compound  space group  case  method  remark  ballistic conductance normalized to the clean-film value in the same crystallographic direction
TiSi2  Fddd  free-standing 0.87 nm thick (111) film, with a the shortest axis and c the longest, 14 atomic layers, both faces Si-terminated and cut 0.28 Å above the next Si layer, with 4.4 F atoms/nm² adsorbed in an ordered layer on the top face, 300 K, current along [10-1]  PBEsol on rescaled r²SCAN geometries  not checked against measurements; for the clean film: partly reconstructed from the ideal cut  0.844